Computed values

r2SCAN+U run on Mn3(AsO4)2 [P21/c], (011) surface, ending in half a plane of O over Mn, half a plane of O and As finished: out-of-plane displacement of outer oxygen atoms (positive away from the slab centre) = 0.13 Å
r2SCAN meta-GGA run on Ti3As [P42/n], (001) surface, ending in Ti (out of TiAs) over As (out of TiAs) and Ti finished: surface formation energy = 1.93 J/m²